Calculated properties

YMgCo2Ni2 in Imm2
functional: r²SCAN
largest site-resolved magnetic moment: 1.64 μ_B
Js: 0.46 T
absolute spin polarisation at the Fermi level: 15 %
energy by which FM order is favored over the best competing order: 32 meV per magnetic atom

TiIr3Te6 in P-31c
functional: r²SCAN
largest site-resolved magnetic moment: 0.92 μ_B
Js: 0.06 T
absolute spin polarisation at the Fermi level: 82 %
energy by which FM order is favored over the best competing order: 9 meV per magnetic atom

ordered Cs0.5K0.5AsO3 in P2_1
functional: r²SCAN
clamped-ion permittivity ε∞ computed with the r2SCAN functional: 2.48

Co2O(PO4) in C2/c
functional: r²SCAN+rVV10
net spin moment: 0.0 μB/atom

KLi4Eu2Sb4 in Immm
functional: r²SCAN
net spin moment: 0.0 μB/atom

BaRuH8 in I-4m2
functional: r²SCAN
theoretical minimum direct band gap: 3.71 eV

CeCoAl2 in Cmcm
functional: r²SCAN
net spin moment: 0.0 μB/atom

AuSeF7 in P1
functional: r²SCAN+D4
atomic volume: 15 Å³/atom

Cs5AuP2 in P6_3/mmc
functional: r²SCAN+rVV10
atomic volume: 39 Å³/atom

Na2SrSbH in P4/mbm
functional: HSE
theoretical minimum direct band gap: 0.85 eV
ρ_calc: 3.51 g/cc
energy above the convex hull of competing phases: 25 meV/atom

Ba(OH)2·H2O in Cmc2_1
functional: r²SCAN+rVV10
heat of formation: -1.6 eV per atom
observed: Ba(OH)2(H2O) (phase not stated): formation enthalpy = -298.4 kcal/mol (298 K)

Rb4Sn9 in I4mm
functional: r²SCAN
heat of formation: -0.3 eV per atom